- Ge-doped t-ZrO2 (P42/nmc) at 12.5% of cation sites, with dopants filling successive neighbouring cation planes perpendicular to the polar-phase c axis, supercell of Zr28Ge4O64, σij = 0 for all components: HSE06 on r2SCAN+rVV10 geometries (remark: the same calculation in r2SCAN+rVV10 missed its lab check) energy relative to the antipolar Pbca phase -130.0 meV per formula unit
- rhombohedral Al2O3 (R-3c), corundum structure, (01-12)[0-111] shear, all other stress components relaxed: r2SCAN true shear stress τ at γ = 1.4% 2.73 GPa, true shear stress τ at γ = 3.5% 6.81 GPa, true shear stress τ at γ = 7% 13.6 GPa, true shear stress τ at γ = 10.5% 20.2 GPa, true shear stress τ at γ = 14% 26.2 GPa, true shear stress τ at γ = 17.5% 30.7 GPa
- third saddle point along the reaction coordinate for Si–Sn cleavage by OH⁻ in water (SiGeSn modeled as a SiH2(OH)-SnH3 cluster), 3 further explicit waters, etchant at 1 mol/L, associative path; at this point: H transfer: B3LYP-D4/C-PCM length of the Si–Sn bond to the leaving group 4.169 Å, magnitude of the unstable-mode frequency 1062 cm^-1
- CBr2I⁻ formation by electron attachment to gas-phase CFBr2I with loss of a neutral fluorine atom: B2GP-PLYP-D3(BJ)//ωB97X-D3(BJ) (remark: not checked against measurements) thermochemical threshold at 0 K 1.96 eV
- cubic BN, interstitial Na (Na_i) diffusion, path: the lowest for long-range travel, charge +1: PBEsol (remark: not checked against measurements) diffusion barrier 1.83 eV, activation volume for migration (positive when the barrier increases with pressure) 3.2 Å3, rate of change of the diffusion barrier with equibiaxial tensile strain in the (001) plane -118 meV/%, lower limit over orientations of the slope of hopping barrier versus tensile strain, uniaxial loading along [110] -197 meV/%, (∂Em/∂ε)_max over orientations, uniaxial stress along [110], tension positive 78 meV/%
- NbO2⁻ formation by electron attachment to gas-phase NbO2Br with loss of a neutral bromine atom: r2SCAN-D4//ωB97X-D3(BJ) (remark: not checked against measurements) thermochemical threshold at 0 K 2.45 eV
- amorphous In-Ga-Zn oxide (In:Ga:Zn = 1:3:2), Zn atom (bonded to 5 O at 2.01 to 2.25 Å), defect-free, quenched sample 4: r2SCAN (remark: such values missed their lab check; a learned potential made the glass; the sign means little, as η is near 1) ⁶⁷Zn quadrupolar coupling constant C_Q 20.2 MHz, quadrupole asymmetry parameter η 0.98
- a shorted capacitor of polar (Pca21) Hf0.5Zr0.5O2 (111) between Mo-ended MoN(0001) electrodes, 6 cation planes thick, ordered alloy, NiAs-type MoN strained to fit the film, abrupt single-domain model, polarization counted from cubic fluorite: PBEsol on r2SCAN+rVV10 geometries (remark: the same calculation in HSE06 missed its lab check; the electrode is strained by up to 5.4%) electron Schottky barrier height with polarization pointing away from the interface 1.20 eV, electron injection barrier at the electrode to which the polarization points 0.97 eV, hole barrier Φh at the interface with negative bound polarization charge 2.81 eV, hole Schottky barrier height with polarization pointing toward the interface 3.05 eV
- structurally rearranged, initially clean (001) face of monoclinic HfO2 that has adsorbed 17.1 HF molecules per square nanometer, lateral cell area of 1.05 nm²: HSE06//r2SCAN+rVV10 (remark: a rebuilt layer, which a real surface needn't reach) shift of the vacuum level from the unmodified surface, relative to the potential deep in the slab -1.08 eV
- Cl substituting for Si at the coincidence interface of Pnma NiSi(010) with two sheets of graphene, one solute atom per 1.13 nm², matched at 4:21 surface cells, rotated by 12.6°, graphene strained by 2.4% and 1%: RPBE+D4 (remark: the same calculation in r2SCAN missed its lab check; an idealized interface, with no sites tried inside the graphene) Rice-Wang strengthening energy per solute atom (positive = strengthening, negative = embrittling), solute remaining on the NiSi surface -0.70 eV
- gas-phase reaction Al(CH2CHCH2)(N(CH3)2)2 → Al(N(CH3)2)2 + CH2CHCH2: rev-vdW-DF2//PBE0-D3(BJ) (remark: not checked against measurements) enthalpy change for the reaction at 298 K 257.9 kJ mol⁻¹
- silicon–silver neutral-atom pair in isolation, lowest state found, E_int/Vnn, with Vnn the nuclear repulsion energy: scalar-relativistic r2SCAN (remark: not checked against measurements) screening function at an interatomic distance of 0.2 Å 0.247, screening function at an interatomic distance of 0.25 Å 0.189, screening function at an interatomic distance of 0.3 Å 0.150, screening function at an interatomic distance of 0.35 Å 0.122, screening function at an interatomic distance of 0.4 Å 0.0987, screening function at an interatomic distance of 0.45 Å 0.0795
- Si, V_Si-mediated As_Si diffusion, path: the lowest for long-range travel, charge -1: HSE06 (remark: a change of spin could lower the barrier; the same calculation in r2SCAN missed its lab check) lowest principal value of the migration dipole tensor, P_saddle − ⟨P_ground⟩ with the ground state averaged over its orientations (positive when it dilates the lattice) -15.0 eV, second-largest eigenvalue of the migration dipole tensor P_sad − ⟨Pgs⟩, ground state averaged over its orientations, positive sign for dilation -5.8 eV, highest principal value of the activation elastic dipole tensor (saddle point minus orientation-averaged ground state, positive for expansion) 0.6 eV
- amorphous indium gallium zinc oxide with an atomic ratio of In:Ga:Zn = 1:1:4, O atom (bonded to 1 Ga and 3 Zn; 3.14 Å from the defect) at an O vacancy (charge 0; the missing O was bonded to 1 Ga and 3 Zn; nearest metals Zn at 1.5 Å, Ga at 1.6 Å, Zn at 2.2 Å, Zn at 2.6 Å and Zn at 2.8 Å): LAK on r2SCAN geometries (remark: such values missed their lab check; a learned potential made the glass; includes a lasting rearrangement of the glass) C_Q(¹⁷O) 2.85 MHz
- amorphous indium gallium zinc oxide with an atomic ratio of In:Ga:Zn = 10:1:1, In atom (bonded to 6 O at 2.08 to 2.52 Å), pristine, quenched model 3: HSE06 on r2SCAN geometries (remark: such values missed their lab check, which had only other elements; a learned potential made the glass) ¹¹⁵In NQCC (C_Q) -247 MHz
- gaseous ZnH(vinyl)⁺, doublet, cation of: hydrido(vinyl)zinc: ωB97X-D3(BJ) central atom–ligand distance d(Zn–H) 1.515 Å, central atom–ligand distance d(Zn–C) 2.057 Å, angle C-Zn-H 179 °
- gaseous BCl2Br⁻, doublet, anion of: bromodichloroborane: ωB97X-D3(BJ) ω_1 (harmonic, 6 modes in ascending order) 181 cm^-1, ω_2 (harmonic, 6 modes in ascending order) 187 cm^-1, ω_3 (harmonic, 6 modes in ascending order) 290 cm^-1, ω_4 (harmonic, 6 modes in ascending order) 472 cm^-1, ω_5 (harmonic, 6 modes in ascending order) 661 cm^-1, ω_6 (harmonic, 6 modes in ascending order) 727 cm^-1
- Ru at an Al site of the [-111] Σ7 (321) symmetric tilt grain boundary in RuAl with the CsCl structure, 1.00 nm² per antisite atom: r2SCAN (remark: not checked against measurements) solute binding energy at the most stable site relative to a substitutional site in bulk RuAl, negative if bound -0.30 eV
- SrAg2Si2 (I4/mmm): RPBE (remark: not checked against measurements) ρ₀λ product along a (constant mean free path approximation) 18.3 ×10⁻¹⁶ Ω m², (ρ₀λ)_c, constant mean free path 12.5 ×10⁻¹⁶ Ω m², orientation-averaged ρ₀λ figure of merit in the constant-mean-free-path approximation 15.8 ×10⁻¹⁶ Ω m²
- first transition state in the aqueous cleavage of the Si-O bond of Si(OH)3-OAs(OH)2 (a cluster model of arsenic-doped oxide) by water (helped by H3PO4), 3 further explicit waters, etchant at 1 mol/L, associative path; at this point: Si-O forms: B3LYP-D4/C-PCM length of the Si–O bond to the leaving group 1.654 Å, magnitude of the unstable-mode frequency 73 cm^-1, d(Si–O) of the forming bond 2.193 Å, ∠(incoming group···central atom–leaving group) 83 °
- a-InZnO (In:Zn = 1:3), Zn atom (bonded to 4 O; 3.41 Å from the defect) at an O vacancy holding one H (charge +1; as H on metal; the missing O was bonded to 2 In and 2 Zn; nearest metals In at 2.1 Å, Zn at 2.2 Å, In at 2.5 Å, Zn at 2.7 Å and Zn at 2.7 Å): HSE06 on r2SCAN geometries (remark: such values missed their lab check; a learned potential made the glass) ⁶⁷Zn quadrupolar coupling constant C_Q -34.5 MHz
- otherwise H-covered Ge(001)-2×1, reaction SiH4(g) → SiH3* + H* (dissociative adsorption; SiH3 goes to the Ge atom and H to the Sn atom) at the two atoms of one dimer (bare Ge and bare Sn), 2.56 nm² cell: RPBE//r2SCAN+rVV10 (remark: r2SCAN+rVV10 missed its lab check on barriers) surface reaction barrier from the adsorbed reactant, E_act 1.64 eV, apparent activation energy (TS relative to the separated reactants) 1.71 eV, reverse activation energy 2.31 eV, energetic span δE, max(Ej − Ei) with state j after state i 1.71 eV
- OH on fully dehydroxylated α-quartz SiO2(0001), closed by siloxane bridges, molecularly adsorbed at 0.70 per nm²: RPBE-D3//r2SCAN+rVV10 (remark: not checked against measurements; a bond of the surface opens) adsorption energy, negative when adsorption is favourable -1.04 eV
- HF adsorbed at the hydroxylated (001) surface of anatase TiO2, with a terminal OH density of 4.7 nm⁻², molecularly adsorbed at 0.78 per nm²: RPA@PBEsol//r2SCAN+rVV10 (remark: not checked against measurements; the real surface's reconstruction is left out; at best metastable, as a reacted form is lower in r2SCAN+rVV10) adsorption energy, negative when adsorption is favourable -0.51 eV
- a-GaZnO (Ga:Zn = 2:1), O atom (bonded to 2 Ga and 1 Zn; 3.08 Å from the defect) at an O vacancy holding one H (charge +1; as H on metal; the missing O was bonded to 3 Ga; nearest metals Ga at 1.8 Å, Ga at 2.0 Å, Ga at 2.3 Å, Zn at 3.2 Å and Ga at 3.3 Å): r2SCAN (remark: not checked against measurements; a learned potential made the glass; without the cell's charged background, about 0.2 eV higher per unit of positive charge; with the core hole its sign may differ) O 1s XPS binding energy shift (initial-state approximation) referenced to the mean of all O sites in the defect-free film 0.17 eV, defect-induced initial-state shift in the O 1s binding energy of the same atom -0.01 eV
- 4H-SiC (P63mc), interstitial Mo, net spin 2 μB at charge +2 and 1 μB at charge +1: HISS (remark: the spin is unsure; the carrier changes its orbital on the way; from an extrapolated curve; such barriers missed their lab check, and real ones can be far lower) classical activation energy for hole capture at charge +1, from the CC diagram 0.55 eV
- beta-Si3N4, H interstitial, q = -1, w/o free-carrier scattering, directional avg.: HSE06 (partly with r2SCAN force constants) + T-matrix and Boltzmann transport (remark: the same calculation in r2SCAN missed its lab check on dopants that give free carriers; the defect's scattering is probably a little low; this method makes the pure crystal's conductivity far too high) lattice thermal conductivity at room temperature for a defect concentration of 1 × 10¹⁷ cm⁻³ 204 W m⁻¹ K⁻¹, phononic thermal conductivity at room temperature with 1 × 10¹⁸ defects per cubic centimeter 203 W m⁻¹ K⁻¹, phonon contribution to the thermal conductivity at room temperature with 1 × 10¹⁹ defects per cm³ 193 W m⁻¹ K⁻¹, κ_latt(300 K) at a defect concentration of 1×10²⁰ cm⁻³ 140 W m⁻¹ K⁻¹, phonon heat conductivity for 1 × 10²¹ defects per cubic centimeter at room temperature 63.7 W m⁻¹ K⁻¹
- gas-phase reaction Zr(NMe2)4 + HF → ZrF(NMe2)3 + HNMe2: PBE0-D3(BJ) imaginary frequency of the transition state (absolute value) 68 cm^-1, d(F-H) of the breaking bond in the transition state 1.030 Å, d(Zr-N) of the breaking bond in the transition state 2.167 Å, forming N-H bond length in the transition state 1.450 Å, forming Zr-F bond length in the transition state 3.066 Å
- cubic Mo (Im-3m), Br interstitial, ground-state site, Br source gas: Br2: RPBE on rescaled r2SCAN geometries (remark: not checked against measurements; the small cell strains the interstitial, raising its energy) solution energy without ZPE correction 8.50 eV, dissolution energy with r2SCAN zero-point correction 8.54 eV
- nitrogen interstitial at the coincident-site interface joining the tetragonal polymorph of MoSi2(110) to the Ti-terminated TiN(111) face, 1 solute per 0.71 nm², 4:9 surface unit cell match, twist angle 0.1°, TiN strain 0.9% and 0.6%: PBEsol (remark: not checked against measurements; an idealized interface, with no sites tried inside the TiN) segregation energy for the energetically preferred site, interstitial solute in bulk MoSi2 as reference (negative = stable segregation) -3.51 eV
- beta-Ga2O3, O-site vacancy neighboring F incorporated on the O sublattice, q = +1, 3-fold coordinated O site, host O–Ga bond lengths 1.84–1.94 Å: r2SCAN (remark: such values missed their lab check) defect-induced change in the 1s binding energy of one oxygen atom 2.4 Å from the center of the defect (initial-state model, relative to the perfect crystal) 0.36 eV, defect-induced change in the 1s binding energy of one oxygen atom 2.5 Å from the center of the defect (initial-state model, relative to the perfect crystal) 0.51 eV, defect-induced change in the 1s binding energy of one oxygen atom 3.0 Å from the center of the defect (initial-state model, relative to the perfect crystal) 0.56 eV, defect-induced change in the 1s binding energy of one oxygen atom 3.3 Å from the center of the defect (initial-state model, relative to the perfect crystal) 0.44 eV, initial-state O 1s core-level binding energy shift relative to the defect-free crystal for an atom 3.7 Å from the defect center (4th highest value among 4 inequivalent site types at that distance) 0.37 eV, O 1s BE shift vs. the defect-free crystal in the initial-state approximation (single atom 3.7 Å from the defect centre, 3rd highest in value of 4 environments at this distance) 0.44 eV
- Hf6PtAl2 (P-62m), r2SCAN structure: PBEsol + Boltzmann transport with a constant mean free path (remark: the same calculation in r2SCAN missed its lab check; so anisotropic that a polycrystal's value can lie far from the mean) Hall carrier density at 295 K from the absolute value of the average Hall coefficient 1.83 ×10²² cm⁻³, Hall mobility at 295 K divided by the mean free path in nm 2.49 cm²/(V s)